Within r²SCAN + T-matrix and Boltzmann transport, aluminum in an interstitial position in beta-Ga$_{2}$O$_{3}$ (+3 charge state, 1 × 10²⁰ defects per cm³, excluding scattering by free carriers, isotropic average) (remark: this method missed its lab check on dopants that give free carriers; the defect's scattering is probably a little low) is found to have a lattice thermal conductivity κ$_{L}$ at 200 K of 18.0 W/m·K, a lattice thermal conductivity κ$_{L}$ at 400 K of 9.82 W/m·K and a lattice thermal conductivity κ$_{L}$ at 600 K of 6.96 W/m·K.
Within HSE06 (partly with r²SCAN force constants) + T-matrix and Boltzmann transport, platinum in an interstitial position in 4H-SiC (4H polytype, neutral charge state, defect concentration 1 × 10²⁰ cm⁻³, directionally averaged) (remark: the same calculation in r2SCAN missed its lab check; from a small supercell, whose images affect the defect strongly) is found to have a lattice thermal conductivity κ$_{L}$ at 200 K of 128 W/m·K, a lattice thermal conductivity κ$_{L}$ at 400 K of 83.2 W/m·K and a lattice thermal conductivity κ$_{L}$ at 600 K of 65.3 W/m·K.
Silicon in an interstitial position in cubic AlSb ([defect] = 1×10²⁰ cm⁻³, q = +2, ignoring scattering from mobile carriers) was studied in r²SCAN + T-matrix and Boltzmann transport (remark: this method missed its lab check on dopants that give free carriers; the defect's scattering is probably a little low), where its lattice thermal conductivity κ$_{L}$ at 200 K equals 36.6 W/m·K, its lattice thermal conductivity κ$_{L}$ at 400 K equals 20.7 W/m·K and its lattice thermal conductivity κ$_{L}$ at 600 K equals 14.8 W/m·K.
Iron in an interstitial position in diamond (C) ([defect] = 1×10²⁰ cm⁻³, q = +2, ignoring scattering from mobile carriers) was studied in r²SCAN + T-matrix and Boltzmann transport (remark: this method missed its lab check on dopants that give free carriers), where its lattice thermal conductivity κ$_{L}$ at 200 K equals 559 W/m·K, its lattice thermal conductivity κ$_{L}$ at 400 K equals 306 W/m·K and its lattice thermal conductivity κ$_{L}$ at 600 K equals 286 W/m·K.
Within HSE06 (partly with r²SCAN force constants) + T-matrix and Boltzmann transport, a palladium-on-magnesium substitution in rock-salt MgO (charge state 0, 2 unpaired spins, defect concentration 1e20 cm⁻³) (remark: the same calculation in r2SCAN missed its lab check; leaves out scattering by the defect's spin or reorientation) is found to have a lattice thermal conductivity κ$_{L}$ at 200 K of 60.2 W/m·K, a lattice thermal conductivity κ$_{L}$ at 400 K of 32.0 W/m·K and a lattice thermal conductivity κ$_{L}$ at 600 K of 21.1 W/m·K.
Substitutional manganese in α-Ge (charge state 0, 3 unpaired spins, defect concentration 1e20 cm⁻³) was studied in HSE06 (partly with r²SCAN force constants) + T-matrix and Boltzmann transport (remark: the same calculation in r2SCAN missed its lab check; leaves out scattering by the defect's spin or reorientation; from a small supercell, whose images affect the defect strongly), where its lattice thermal conductivity κ$_{L}$ at 200 K equals 41.1 W/m·K, its lattice thermal conductivity κ$_{L}$ at 400 K equals 25.0 W/m·K and its lattice thermal conductivity κ$_{L}$ at 600 K equals 18.3 W/m·K.
Interstitial C in BN (space group F-43m) (charge -1, 1 unpaired electron, no free-carrier scattering, 1e20 defects/cm³) was studied in r²SCAN + T-matrix and Boltzmann transport (remark: this method missed its lab check on dopants that give free carriers; the defect's scattering is probably a little low; leaves out scattering by the defect's spin or reorientation), where its lattice thermal conductivity κ$_{L}$ at 200 K equals 708 W/m·K, its lattice thermal conductivity κ$_{L}$ at 400 K equals 314 W/m·K and its lattice thermal conductivity κ$_{L}$ at 600 K equals 254 W/m·K.